crystal & case & functional & remark & energy of reaction of ½N2 with the oxygen vacancy of charge 0 to give a filled site of charge -1 (Fermi level at the bottom of the conduction band, negative if energetically favourable) [eV] & energy of reaction of ½N2 with the oxygen vacancy of charge +2 to give a filled site of charge -1 (Fermi level at the bottom of the conduction band, negative if energetically favourable) [eV] \\
\hline
nitrogen substituting for oxygen in amorphous InGaZnO4 with a low density of 5.24 g/cm³ & O site, originally CN = 3 with r(O–Ga) = 1.81, 1.86 Å and r(O–Zn) = 2.00 Å & HISS & a learned potential made the glass; not checked against measurements, and a related check on crystals missed; one site in one model & 0.49 & -1.22 \\